Simulation summary

- gaseous Zr(NiPr2)(OMe)3: PBE0-D3(BJ) permanent dipole moment 0.33 D, HOMO energy level -5.88 eV, calculated HOMO-LUMO energy gap 5.61 eV, ZPVE 833.9 kJ mol⁻¹, S⦵(298 K) 673 J/(mol K), harmonic wavenumber of the most intense infrared absorption 1211 cm^-1
- antimony–iodine neutral-atom pair in isolation, for the lowest state found, signed by the polarity of the iodine end: scalar-relativistic r²SCAN dipole moment at a separation of 1.4 Å 1.96 D, dipole moment at a separation of 1.5 Å 2.01 D, dipole moment at a separation of 1.6 Å 2.00 D, dipole moment at a separation of 1.8 Å 1.81 D, dipole moment at a separation of 2 Å 1.37 D, dipole moment at a separation of 2.2 Å 0.72 D
- gaseous ZnClI: PBE0-D3(BJ) permanent dipole moment 0.84 D, HOMO energy level -8.12 eV, calculated HOMO-LUMO energy gap 6.33 eV, ZPVE 5.2 kJ mol⁻¹, S⦵(298 K) 298 J/(mol K), harmonic wavenumber of the most intense infrared absorption 464 cm^-1
- gaseous Zr(NMe2)3(OiPr): PBE0-D3(BJ) permanent dipole moment 0.45 D, HOMO energy level -5.86 eV, calculated HOMO-LUMO energy gap 5.56 eV, ZPVE 895.3 kJ mol⁻¹, S⦵(298 K) 657 J/(mol K), harmonic wavenumber of the most intense infrared absorption 2962 cm^-1